Simulation summary

| Crystal | Symmetry | Functional | Result |
|---|---|---|---|
| Rh4InBi12 | Im-3 | r2SCAN+rVV10 | imaginary part of the dielectric constant due to interband transitions at 0.5 eV 30; imaginary part of the dielectric constant due to interband transitions at 0.75 eV 39; imaginary part of the dielectric constant due to interband transitions at 1 eV 45; imaginary part of the dielectric constant due to interband transitions at 1.25 eV 45; imaginary part of the dielectric constant due to interband transitions at 1.5 eV 42; imaginary part of the dielectric constant due to interband transitions at 2 eV 34 |
| ScTaAl$_{2}$ | P4/mmm | r2SCAN | imaginary part of the dielectric constant due to interband transitions at 0.5 eV 52; imaginary part of the dielectric constant due to interband transitions at 0.75 eV 47; imaginary part of the dielectric constant due to interband transitions at 1 eV 33; imaginary part of the dielectric constant due to interband transitions at 1.25 eV 23; imaginary part of the dielectric constant due to interband transitions at 1.5 eV 21; imaginary part of the dielectric constant due to interband transitions at 2 eV 21 |
| La$_{6}$Sn$_{3}$N$_{2}$ | I4/mmm | r2SCAN | imaginary part of the dielectric constant due to interband transitions at 0.5 eV 26; imaginary part of the dielectric constant due to interband transitions at 0.75 eV 16; imaginary part of the dielectric constant due to interband transitions at 1 eV 15; imaginary part of the dielectric constant due to interband transitions at 1.25 eV 14; imaginary part of the dielectric constant due to interband transitions at 1.5 eV 12; imaginary part of the dielectric constant due to interband transitions at 2 eV 12 |
| NiZr$_{2}$Te$_{4}$ | Cm | r2SCAN+rVV10 | imaginary part of the dielectric constant due to interband transitions at 0.5 eV 14; imaginary part of the dielectric constant due to interband transitions at 0.75 eV 23; imaginary part of the dielectric constant due to interband transitions at 1 eV 25; imaginary part of the dielectric constant due to interband transitions at 1.25 eV 21; imaginary part of the dielectric constant due to interband transitions at 1.5 eV 16; imaginary part of the dielectric constant due to interband transitions at 2 eV 12 |
| Y$_{4}$Ni$_{4}$Al | C2/m | r2SCAN | imaginary part of the dielectric constant due to interband transitions at 3 eV 11; imaginary part of the dielectric constant due to interband transitions at 5 eV 5.0 |
| Ti$_{2}$TaS$_{6}$ | P$\bar{3}$1m | r2SCAN+rVV10 | imaginary part of the dielectric constant due to interband transitions at 3 eV 3.9; imaginary part of the dielectric constant due to interband transitions at 5 eV 9.0 |
| ZrHg$_{2}$In | P4/mmm | r2SCAN | imaginary part of the dielectric constant due to interband transitions at 3 eV 15; imaginary part of the dielectric constant due to interband transitions at 5 eV 9.8 |
| Pd2RhSe2 | Ibam | r2SCAN | imaginary part of the dielectric constant due to interband transitions at 3 eV 13; imaginary part of the dielectric constant due to interband transitions at 5 eV 5.3 |
| Y3Mg9Rh2 | Immm | r2SCAN | imaginary part of the dielectric constant due to interband transitions at 0.5 eV 97; imaginary part of the dielectric constant due to interband transitions at 0.75 eV 56; imaginary part of the dielectric constant due to interband transitions at 1 eV 38; imaginary part of the dielectric constant due to interband transitions at 1.25 eV 27; imaginary part of the dielectric constant due to interband transitions at 1.5 eV 18; imaginary part of the dielectric constant due to interband transitions at 2 eV 13 |
| LaZn2Al2 | I4/mmm | r2SCAN | imaginary part of the dielectric constant due to interband transitions at 0.5 eV 31; imaginary part of the dielectric constant due to interband transitions at 0.75 eV 29; imaginary part of the dielectric constant due to interband transitions at 1 eV 33; imaginary part of the dielectric constant due to interband transitions at 1.25 eV 31; imaginary part of the dielectric constant due to interband transitions at 1.5 eV 26; imaginary part of the dielectric constant due to interband transitions at 2 eV 24 |
| Ba2Mg5In5 | Pmmm | r2SCAN | imaginary part of the dielectric constant due to interband transitions at 3 eV 11; imaginary part of the dielectric constant due to interband transitions at 5 eV 2.6 |
| Mn4NiIrAl2 | P-4m2 | r2SCAN | imaginary part of the dielectric constant due to interband transitions at 0.5 eV 42; imaginary part of the dielectric constant due to interband transitions at 0.75 eV 32; imaginary part of the dielectric constant due to interband transitions at 1 eV 20; imaginary part of the dielectric constant due to interband transitions at 1.25 eV 18; imaginary part of the dielectric constant due to interband transitions at 1.5 eV 17; imaginary part of the dielectric constant due to interband transitions at 2 eV 17 |